Simulation summary

LDA gives Hg5SSeTe3 (space group R3m) (remark: doubtful: it includes the strain energy of another functional's geometry) a formation energy of -0.10 eV per atom.

SOGGA gives triclinic AlC4O2F2 (space group #2) (remark: doubtful: it includes the strain energy of another functional's geometry) a formation energy of -0.87 eV per atom.

PBEsol gives wurtzite GeC (space group P63mc) (-1.5% biaxial strain in the (0001) plane) a lowest optical phonon at the zone centre (negative if imaginary) of 151.6 cm⁻¹, a mean electronic relative permittivity of 7.822, a long-wavelength refractive index (mean over directions) of 2.797 and a birefringence (extraordinary less ordinary index) of 0.103.

DD-RSH-CAM predicts that orthorhombic C2N2S3 (space group #62) (lattice fixed to that of C2N2Se3) has a calculated band gap of 5.50 eV.

r2SCAN predicts that trigonal ZnBeSeTe (space group #156) has a volume of 22.8 Å³ per atom.

LDA gives rhombohedral COS (space group #160) a formation energy of -0.52 eV per atom.

r2SCAN predicts that Pd9HfPb2 (space group P-3m1) has a formation energy of -0.50 eV per atom.

MS-B86bl predicts that cubic DyPtPb (space group #216) (lattice fixed to that of DyAuPb) has a density of states within about 0.2 eV of the Fermi level of 3.253 states/eV per atom, a mean Fermi velocity of 1.055 10⁵ m/s, a spin polarisation near the Fermi level of -69.63 % and a largest spin moment on one atom of 4.651 μB.

HSE06 predicts that Ca3Ga3Si2SbO14 (space group P321) (+3% biaxial strain in the (0001) plane) has a calculated smallest direct gap of 5.406 eV, a hole mass (harmonic mean over directions) of 3.158 m_e, an energy relative to the unstrained cell of 11.84 meV/atom and a mean in-plane stress, positive in tension of 4.973 GPa.

GFN1-xTB (tight binding) gives V3MoC4 (space group Imma) an energy relative to the P4/mmm order of -18.34 meV/atom.

MS-B86bl gives trigonal Ag2Cu4Ni3Sn3 (space group #156) a density of states within about 0.4 eV of the Fermi level of 0.392 states/eV per atom.

r2SCAN gives trigonal Cd2Be4Se3Te3 (space group #156) (+1.6% (0001) biaxial strain) an energy relative to the unstrained cell of 3.785 meV/atom and a mean in-plane stress, positive in tension of 1.649 GPa.